Compound, Case, Functional, Result
wurtzite aluminum nitride, "Mo(Al) defect, charge +2, spin 1/2, about Cs symmetry, nucleus: N with 1 Mo at 1.88 Å and 3 Al at 1.95 to 2.01 Å, 1.88 Å from the atom with the most spin", PBEsol on HSE06 geometries, ¹⁴N isotropic hyperfine coupling constant -2.21 MHz; axial part b of the ¹⁴N hyperfine interaction (A∥ = a_iso + 2b) 1.51 MHz; quadrupolar coupling constant C_Q for nitrogen-14 0.56 MHz; local spin population from Voronoi analysis 0.024 electrons
β-silicon nitride, "Os(Si) defect, charge +1, spin 1/2, about Cs symmetry, nucleus: N with 2 Si at 1.75 Å and 1 Os at 1.96 Å, 1.96 Å from the atom with the most spin", PBEsol on HSE06 geometries, ¹⁴N isotropic hyperfine coupling constant -3.53 MHz; axial part b of the ¹⁴N hyperfine interaction (A∥ = a_iso + 2b) 1.34 MHz; quadrupolar coupling constant C_Q for nitrogen-14 -2.62 MHz; local spin population from Voronoi analysis 0.032 electrons
hexagonal gallium nitride, "K(Ga) defect, charge 0, spin 1, about Cs symmetry, nucleus: N with 4 Ga at 1.93 to 1.96 Å, 2.83 Å from the atom with the most spin, mean of 2 alike", PBEsol on HSE06 geometries, ¹⁴N isotropic hyperfine coupling constant 1.76 MHz; axial part b of the ¹⁴N hyperfine interaction (A∥ = a_iso + 2b) 1.40 MHz; quadrupolar coupling constant C_Q for nitrogen-14 -0.21 MHz; local spin population from Voronoi analysis 0.052 electrons
zinc-blende boron nitride, "Si(B)-V(N) pair, charge -1, spin 1/2, about C1 symmetry, nucleus: N with 4 B at 1.55 to 1.58 Å, 1.55 Å from the atom with the most spin", HSE, ¹⁴N isotropic hyperfine coupling constant 10.9 MHz; axial part b of the ¹⁴N hyperfine interaction (A∥ = a_iso + 2b) 2.25 MHz; local spin population from Voronoi analysis 0.036 electrons; PAW-sphere s spin population of the atom 0.004 electrons; net p-electron spin within the atom's projector augmented-wave sphere 0.020 electrons
sinoite (disilicon dinitride oxide), "Sc(Si) defect, charge +1, spin 1, about C1 symmetry, nucleus: N with 2 Si at 1.75 to 1.76 Å and 1 Sc at 2.17 Å, with the most spin", PBEsol on HSE06 geometries, ¹⁴N isotropic hyperfine coupling constant 6.66 MHz; axial part b of the ¹⁴N hyperfine interaction (A∥ = a_iso + 2b) 12.3 MHz; quadrupolar coupling constant C_Q for nitrogen-14 2.81 MHz; local spin population from Voronoi analysis 0.555 electrons